Formula & Space group & Theory & Calculated band gap Eg [eV] \\
\hline
CuTa2S6 & C2/m & HSE06 & 0.3 \\
HfZnAl & P-6m2 & r²SCAN & 0.0 \\